Simulation summary

monoclinic Ba₂SnGeO₆ [P2₁, monoclinic]; r²SCAN; formation enthalpy -2.40 eV per atom